First-principles data

## Y4GaAlSb6 (space group Pm, No. 6)
r2SCAN results
⟨d_NN⟩ (Y site, 4-fold coordination): 3.084 Å

## YGa2Al3N6 (space group Cm)
PBE results
⟨d_NN⟩ (Y site, 4-fold coordination): 2.187 Å

## YCN (space group C2/m, No. 12)
r2SCAN results
⟨d_NN⟩ (Y site, 4-fold coordination): 2.357 Å

## YGaAl6N8 (space group Pm, No. 6)
PBEsol results
⟨d_NN⟩ (Y site, 4-fold coordination): 2.150 Å

## In2YAlN4 (space group Pm, No. 6)
PBEsol results
⟨d_NN⟩ (Y site, 4-fold coordination): 2.244 Å

## Ga3YN4 (space group Cm, No. 8)
PBE results
⟨d_NN⟩ (Y site, 4-fold coordination): 2.190 Å

## YGaAl4N6 (space group Cm, No. 8)
PBE results
⟨d_NN⟩ (Y site, 4-fold coordination): 2.203 Å

## ScYAl2N4 (space group Pm)
PBE results
⟨d_NN⟩ (Y site, 4-fold coordination): 2.246 Å

## YAlO3 (space group C2/m, No. 12)
PBE results
⟨d_NN⟩ (Y site, 4-fold coordination): 2.225 Å

## Y2GaN3 (space group Cm, No. 8)
PBEsol results
⟨d_NN⟩ (Y site, 4-fold coordination): 2.243 Å

## Y2AlBN4 (space group Pm)
PBEsol results
⟨d_NN⟩ (Y site, 4-fold coordination): 2.389 Å

## GaY3N4 (space group Pm, No. 6)
PBEsol results
⟨d_NN⟩ (Y site, 4-fold coordination): 2.267 Å